CaPtSiGe₂ (I4mm), (100) slab, 17.4-Å-thick slab | PBEsol | density of states within about 0.2 eV of the Fermi energy: 0.320 states/eV per atom